Q: What does r2SCAN give for LiMn2Pd3 in C2/m?
A: The net moment is 0.78 μB per atom.

Q: What does r2SCAN give for Sr2Sc2Se5 in Cmc21?
A: The net moment is 0.00 μB per atom.